Calculations on InSnO3 [P-31m] (-1.6% biaxial strain in the (0001) plane) with PBEsol yield a volume of 16.8 Å³ per atom.
With r²SCAN, we obtain for LaCo₂Ga [P6₃/mmc] a volume of 19.5 Å³ per atom.
With LDA, we obtain for FeIr₄In₃ [P4/mmm] (-1.2% biaxial strain in the (001) plane) a volume of 15.2 Å³ per atom.
With r²SCAN, we obtain for Mn₄Co₅ [I4/mmm] a volume of 12.2 Å³ per atom.